Computed values

| formula | case | functional | m(O) within the atomic spheres at t = 4.9 fs [μ_B] | m(O) within the atomic spheres at t = 10.1 fs [μ_B] | m(O) within the atomic spheres at t = 15.01 fs [μ_B] | m(O) within the atomic spheres at t = 22.09 fs [μ_B] | m(O) within the atomic spheres at t = 30.63 fs [μ_B] | m(O) within the atomic spheres at t = 41.09 fs [μ_B] |
|---|---|---|---|---|---|---|---|---|
| bare tetragonal SrTiO3(001), TiO2-ended | recoil ejection of O from the surface, kick along the outward normal to the O atom, which has 2 O-Sr and 2 O-Ti bonds to the surface and is outermost, 1.21 nm² cell at 0 K, one trajectory after a recoil of 10.23 eV | r2SCAN molecular dynamics | 0.00 | 0.00 | 0.00 | 0.87 | 0.94 | 1.03 |